Computed values

Si (Fd-3m, #227), Ag interstitial at the 90° Shockley partial dislocation, Burgers vector 1/6⟨112⟩, line along ⟨110⟩, glide plane (111), core structure: glide set, with the double-period reconstruction, one defect per 15.4 Å of line by HSE06 on r2SCAN geometries (remark: the same calculation in r2SCAN missed its lab check) -> Eb to the dislocation (q = +1, Eb > 0 attractive) 1.00 eV